Calculated properties

## Mo₃VS₇Se [#156], Cr replacing Mo (site 3 of 3), 11.1% Cr
rev-vdW-DF2 results
density of states within about 0.4 eV of the Fermi level: 0.189 states/eV per atom
spin polarisation near the Fermi level: -14.16 %
net spin moment of the cell: 2.078 μB
largest spin moment on one atom: 0.646 μB

## BaCu2As2 [I4/mmm]
PBEsol results
density of states within about 0.4 eV of the Fermi level: 0.435 states/eV per atom

## Co2NiSi6 [C2/m], neutral Co vacancy, 36-atom cell
r²SCAN results
density of states within about 0.4 eV of the Fermi level: 0.201 states/eV per atom

## SnGe [#164], P replacing Ge (next to 1 Ge and 3 Sn), 25% P
r2SCAN+D3(BJ) results
density of states within about 0.4 eV of the Fermi level: 0.180 states/eV per atom

## Zr₄CN₃ [#221], Pb replacing Zr (next to 2 C and 4 N), 25% Pb
MS2 results
density of states within about 0.4 eV of the Fermi level: 0.305 states/eV per atom

## Ta₄Co₂N [#227], neutral B interstitial defect, 28-atom cell
r²SCAN results
density of states within about 0.4 eV of the Fermi level: 0.678 states/eV per atom
spin polarisation near the Fermi level: -23.58 %
net spin moment of the cell: 9.227 μB
largest spin moment on one atom: 1.282 μB

## CoNi₃Si₈ [#12], neutral Si monovacancy (site 1 of 4), 36-atom cell
r²SCAN results
density of states within about 0.4 eV of the Fermi level: 0.206 states/eV per atom

## Pd₁₂InPb₃ [#229]
PBE results
remark: doubtful
density of states within about 0.4 eV of the Fermi level: 0.421 states/eV per atom

## Cu₃Al₄ [#12], neutral B interstitial defect, 35-atom cell
PBE results
density of states within about 0.4 eV of the Fermi level: 0.321 states/eV per atom

## W₃MoSi₈ [#65], Ga replacing Si (next to 1 Mo, 5 Si and 4 W), 1 in 24
r²SCAN results
density of states within about 0.4 eV of the Fermi level: 0.136 states/eV per atom

## hcp Co [P63/mmc], Au substituting for Co, 1 in 36
PBEsol results
density of states within about 0.4 eV of the Fermi level: 0.945 states/eV per atom
spin polarisation near the Fermi level: -53.64 %
net spin moment of the cell: 56.31 μB
largest spin moment on one atom: 1.685 μB

## Si₂CGe [#25], In replacing Si (next to 2 C), 1 in 16
PBE results
density of states within about 0.4 eV of the Fermi level: 0.159 states/eV per atom

## Hf₃TaC₂N₂ [#166], Zr replacing Hf (next to 6 N), 1 in 12
PBEsol results
density of states within about 0.4 eV of the Fermi level: 0.280 states/eV per atom

## MgAl₂ [#139], neutral Al monovacancy, 27-atom cell
r²SCAN results
density of states within about 0.4 eV of the Fermi level: 0.396 states/eV per atom

## Zr₂GaBiTe₂ [#115], neutral Ga antisite on the Te site, 24-atom cell
rev-vdW-DF2 results
density of states within about 0.4 eV of the Fermi level: 0.332 states/eV per atom

## InGa₂AuSb₄ [#6]
PBEsol results
density of states within about 0.4 eV of the Fermi level: 0.369 states/eV per atom